Simulation summary

compound, system, functional, remark, quadrupole coupling C_Q of ¹⁷O [MHz]
low-density a-InGaZnO4 model with ρ = 4.75 g·cm⁻³, "O atom (bonded to 2 In and 1 Ga; 2.92 Å from the defect) at interstitial H (charge +1; as a hydroxyl; nearest metals In at 2.5 Å, In at 2.5 Å, Zn at 2.6 Å, In at 2.7 Å and In at 2.7 Å)", LAK on r²SCAN geometries, such values missed their lab check; a learned potential made the glass, 3.91